Computed values

With DFT-r2SCAN, we obtain for an In atom (bonded to 5 O; to 6 O without the defect; 2.52 Å from the defect) at an O vacancy (charge 0; the missing O was bonded to 3 In; nearest metals In at 1.7 Å, In at 2.1 Å, In at 2.5 Å, In at 3.1 Å and In at 3.1 Å) in a-In–Ga–Zn–O with cation ratio In:Ga:Zn = 4:1:1 (remark: such values missed their lab check, which had only other elements; a learned potential made the glass; it may ionize in a larger cell) a quadrupole coupling C_Q of ¹¹⁵In of 102 MHz and a field-gradient asymmetry η of 0.62.
With DFT-r2SCAN, we obtain for an In atom (bonded to 5 O at 2.08 to 2.19 Å) (the higher in coupling of 2 such) in amorphous In-Ga-Zn oxide (In:Ga:Zn = 5:1:6) (defect-free, quenched sample 6) (remark: such values missed their lab check, which had only other elements; a learned potential made the glass) a quadrupole coupling C_Q of ¹¹⁵In of 176 MHz and a field-gradient asymmetry η of 0.57.
With LAK on r2SCAN geometries, we obtain for an In atom (bonded to 6 O; 3.98 Å from the defect) at an O vacancy (charge 0; the missing O was bonded to 1 In and 2 Ga; nearest metals In at 1.4 Å, Ga at 1.8 Å, Ga at 2.3 Å, In at 3.5 Å and In at 3.5 Å) in amorphous In-Ga-Zn oxide (In:Ga:Zn = 3:1:1) (remark: such values missed their lab check, which had only other elements; a learned potential made the glass; it may ionize in a larger cell) a quadrupole coupling C_Q of ¹¹⁵In of -167 MHz.
Calculations on an In atom (bonded to 6 O; 3.66 Å from the defect) at interstitial H (charge -1; as H on metal; nearest metals In at 1.8 Å, Ga at 2.0 Å, Zn at 2.0 Å, Ga at 2.8 Å and Ga at 3.1 Å) in a-In–Ga–Zn–O with cation ratio In:Ga:Zn = 3:2:1 with HSE06 on r2SCAN geometries (remark: such values missed their lab check, which had only other elements; a learned potential made the glass; usually not the lowest form at this charge) yield a quadrupole coupling C_Q of ¹¹⁵In of -144 MHz.
Calculations on an In atom (with a share of the trapped electrons; neighbours O at 2.11, 2.22 and 2.27 Å; nearest metal Zn at 2.72 Å; 1.88 Å from the defect) at an O vacancy holding one H (charge -1; as H on metal; the missing O was bonded to 3 In and 1 Zn; nearest metals Zn at 1.8 Å, In at 1.9 Å, Zn at 2.0 Å, In at 2.8 Å and In at 3.7 Å) in a-In-Zn-O (cation ratio In:Zn = 1:3) with DFT-r2SCAN (remark: such values missed their lab check, which had only other elements; a learned potential made the glass; it may ionize in a larger cell; metals trap two of the electrons, and in HSE06 such forms are almost never as stable as charge +1; includes a lasting rearrangement of the glass) yield a quadrupole coupling C_Q of ¹¹⁵In of -428 MHz and a field-gradient asymmetry η of 0.32.
With DFT-r2SCAN, we obtain for an In atom (bonded to 6 O; 3.68 Å from the defect) at an O vacancy holding one H (charge +1; as H on metal; the missing O was bonded to 1 In and 2 Zn; nearest metals Zn at 1.8 Å, Zn at 1.9 Å, In at 2.0 Å, In at 3.2 Å and In at 3.7 Å) in a-In-Zn-O (cation ratio In:Zn = 5:1) (remark: such values missed their lab check, which had only other elements; a learned potential made the glass) a quadrupole coupling C_Q of ¹¹⁵In of -230 MHz and a field-gradient asymmetry η of 0.87.
Calculations on an In atom (bonded to 6 O at 2.09 to 2.27 Å) in a-In-Zn-O (cation ratio In:Zn = 1:1) (defect-free, quenched sample 7) with HSE06 on r2SCAN geometries (remark: such values missed their lab check, which had only other elements; a learned potential made the glass) yield a quadrupole coupling C_Q of ¹¹⁵In of 172 MHz.
Calculations on an In atom (bonded to 6 O at 2.08 to 2.32 Å) in a-In-Ga-O (cation ratio In:Ga = 3:1) (defect-free, quenched sample 7) with DFT-r2SCAN (remark: such values missed their lab check, which had only other elements; a learned potential made the glass) yield a quadrupole coupling C_Q of ¹¹⁵In of -154 MHz and a field-gradient asymmetry η of 0.23.
Calculations on an In atom (bonded to 6 O; 2.40 Å from the defect) at an O vacancy holding two H (charge +2; as one H on metal and a hydroxyl; the missing O was bonded to 1 In and 3 Zn; nearest metals Zn at 1.7 Å, In at 1.9 Å, Zn at 2.2 Å, Zn at 2.7 Å and In at 3.3 Å) in a-In-Zn-O (cation ratio In:Zn = 1:2) with LAK on r2SCAN geometries (remark: such values missed their lab check, which had only other elements; a learned potential made the glass) yield a quadrupole coupling C_Q of ¹¹⁵In of -82 MHz.
With HSE06 on r2SCAN geometries, we obtain for an In atom (bonded to 7 O at 2.18 to 2.57 Å) in a-In–Ga–Zn–O with cation ratio In:Ga:Zn = 5:1:3 (defect-free, quenched sample 5) (remark: such values missed their lab check, which had only other elements; a learned potential made the glass; the sign means little, as η is near 1) a quadrupole coupling C_Q of ¹¹⁵In of 141 MHz.
Calculations on an In atom (bonded to 5 O and 1 H; to 5 O without the defect; 1.98 Å from the defect) at an O vacancy holding one H (charge -1; as H on metal; the missing O was bonded to 1 Ga and 2 Zn; nearest metals Zn at 1.6 Å, Ga at 1.6 Å, Zn at 2.6 Å, Zn at 2.7 Å and Zn at 3.4 Å) in a-In–Ga–Zn–O with cation ratio In:Ga:Zn = 2:1:1 with LAK on r2SCAN geometries (remark: such values missed their lab check, which had only other elements; a learned potential made the glass; it may ionize in a larger cell; metals trap two of the electrons, and in HSE06 such forms are almost never as stable as charge +1) yield a quadrupole coupling C_Q of ¹¹⁵In of 194 MHz.
Calculations on an In atom (bonded to 5 O at 2.08 to 2.20 Å) in a-In-Zn-O (cation ratio In:Zn = 2:1) (defect-free, quenched sample 8) with HSE06 on r2SCAN geometries (remark: such values missed their lab check, which had only other elements; a learned potential made the glass) yield a quadrupole coupling C_Q of ¹¹⁵In of 135 MHz.